| Formula | Functional | Remark | Valence band offset ΔE$_v$ (positive if lower in CuInSe$_2$) [eV] | Conduction band offset ΔE$_c$ (positive if lower in CuInSe$_2$) [eV] |
|---|---|---|---|---|
| F-43m CuI (110) on top of I-42d CuInSe$_2$ (110) | r2SCAN+rVV10 | not checked against measurements | 0.22 | 1.74 |